Calculations on Sc2In2GaN5 (space group R3m) (+1% biaxial strain in the (0001) plane, other dimensions held) with DFT (PBEsol) yield a calculated smallest direct gap of 1.406 eV.